| Crystal | Symmetry | System | experimental value | Method | Remark | Result |
|---|---|---|---|---|---|---|
| Mn1 Te4 Ti1 | P-3m1 | +3% biaxial strain in the (0001) plane | - | BEEF-vdW | - | energy difference ΔE with respect to the unstrained lattice 8.719 meV per atom; average of the two in-plane principal stresses (tension taken as positive) 1.639 GPa |
| Cu1 Pt5 | P-6m2 | - | - | HSE06 hybrid DFT | - | average volume per atom 15 Å^3/atom |
| Be1 Cd2 S1 Se2 | Imm2 | - | - | DFT (PBEsol) | - | average electron effective mass 0.13 m0 |
| SnPt2SeS2 | C2/m | - | - | PET-OMat-S (machine-learned potential) | - | E_f -0.4 eV per atom |
| Al6 Cr1 Ti1 | P4/mmm | - | - | PET-OMat-S (machine-learned potential) | - | average volume per atom 15 Å^3/atom |
| Co2 Cr1 Ge1 | Fm-3m | - | - | DFT-LDA | - | orbital contribution to the magnetic moment of the most magnetic element -0.002 Bohr magnetons |
| PtCu2Al4 | C2/m | - | - | r2SCAN meta-GGA | - | D(E) averaged from about 0.2 eV below to about 0.2 eV above E_F 0.338 states/eV per atom |
| Ag3 As1 S4 | Pmn2_1 | at 2 GPa | - | r2SCAN meta-GGA | - | calculated band gap 1.0 eV |
| S3 Y2 | P-3m1 | - | S3 Y2 (P21/m): density = 3.82 g/cm³ | DFT (PBEsol) | - | ρ_calc 4.035 g cm⁻³; average nearest-neighbour interatomic distance 2.699 Å; a-axis lattice constant 4.298 Å; c-axis lattice parameter 7.047 Å; average distance from the S site to its first coordination shell 2.814 Å |
| Ca5Ga2P4 | Cmce | at 6 GPa | - | DFT (PBEsol) | - | D(E) averaged from about 0.4 eV below to about 0.4 eV above E_F 0.229 states/eV per atom |
| Bi2O2Te | I4/mmm | - | - | HSE12s | - | calculated minimum direct band gap 1.698 eV |
| Mg2GeSiO6 | Cc | -1.2% uniaxial strain along [001] | - | PBE0@PBE | - | calculated band gap 6.2 eV |
| TaTi2 | Fd-3m | - | - | r2SCAN meta-GGA | - | bulk modulus B 138 GPa |
| Hg4 Se2 Sn1 Te3 | R3m | - | - | DFT (PBEsol) | - | E_f -0.1 eV per atom |
| Cr3 Fe2 Pt1 | P3m1 | - | - | r2SCAN meta-GGA | doubtful | magnetization M 1.4 μB per atom |
| ordered Ba0.5Sr0.5HfO3 | R3m | - | - | HISS | - | calculated minimum direct band gap 6.126 eV |
| Al1 Cr1 F6 | P4/mmm | spins up-up-down | - | DD-RSH-CAM | - | calculated band gap 11.7 eV |
| Mo2 S6 W1 | P-6m2 | - | - | BEEF-vdW | - | average volume per atom 20 Å^3/atom |
| As1 In3 Sb2 | I4/mmm | -0.8% uniaxial strain along [110] | - | r2SCAN meta-GGA | - | mean transverse strain ε_trans 0.154 % |
| C26H18Se2 | P-1 | - | - | HSE06+D3 | - | calculated band gap 2.7 eV |
| V2Cr4C3N3 | P3m1 | - | - | r2SCAN meta-GGA | - | average volume per atom 8 Å^3/atom |
| NbAg4 | C2/m | - | - | PET-OMat-S (machine-learned potential) | - | bulk modulus B 111 GPa |
| Ag4WO5 | I4/m | +2% biaxial strain in the (001) plane, other dimensions held | - | r2SCAN meta-GGA | - | average nearest-neighbour interatomic distance 2.081 Å; minimum first-shell distance around O 1.910 Å; distance from O to its farthest first-shell neighbor 1.935 Å |
| Ag1 Ba1 Hf1 Na1 S4 | P-42_1m | - | - | MACE-MPA-0 (machine-learned potential) | - | E_f -1.3 eV per atom |